Calculated properties

crystal	system	method	remark	distance from the attacked Si to the leaving F [Å]	distance from the attacked Si to the molecule's N [Å]	distance from the molecule's N to the transferred H [Å]	distance from the leaving F to the transferred H [Å]
fluorosilicate glass (SiOF) with 7% F (modelled as Si36F8O68)	reaction Si-F + NH3 → Si-NH2 + HF of one molecule with one Si-F bond, at one 1.58 Å bond picked for a low transition state, with the attacked Si bonded to F at 1.58, O at 1.60, O at 1.61 and O at 1.62 Å, and the leaving F to Si at 1.58 Å, the 2nd of 2 such, at the transition state	r2SCAN+rVV10	the glass is a bond-switching model; other bonds change too; the highest of 2 saddles	2.85	1.77	1.24	1.19